Simulation summary

We ran DFT-r2SCAN on a Zn atom (with a share of the trapped electrons; neighbours O at 1.94, 1.97 and 1.99 Å; nearest metal Ga at 2.49 Å; 2.74 Å from the defect) at interstitial H (charge -1; as a hydroxyl; nearest metals Ga at 2.5 Å, Ga at 2.5 Å, Zn at 2.6 Å, Zn at 2.7 Å and Ga at 3.1 Å) in gallium zinc oxide (amorphous, 2 Ga per 1 Zn) (remark: such values missed their lab check; a learned potential made the glass; metals trap two of the electrons, and in HSE06 such forms are almost never as stable as charge +1; includes a lasting rearrangement of the glass) and found that its ⁶⁷Zn quadrupolar coupling constant C_Q is 11.6 MHz and its EFG asymmetry parameter η is 0.34.